compound & space group & theory & remark & result \\
\hline
Gd2Cl3 & C2/m & r²SCAN & - & shear modulus G 17 GPa; Young's modulus 43 GPa \\
Tm$_4$S$_3$ & No. 166 & r²SCAN+D4 & - & cell volume per atom 22 Å³/atom \\
Ce$_4$C$_2$Cl$_5$ & No. 71 & r²SCAN & the magnetic order is undecided & magnetic moment per atom 0.0 μB/atom \\
rhombohedral Sb2Te3 & R-3m & G₀W₀@HSE06 with spin-orbit coupling & - & E$_{inv}$ (G0W0, negative for inverted bands) 0.14 eV; class margin from G₀W₀ quasiparticle energies 0.14 eV \\